DFT-r2SCAN predicts that NbMnPt2 (P4/mmm) has a permittivity at 633 nm (ε1) of 12 and a permittivity at 633 nm (ε2) of 37.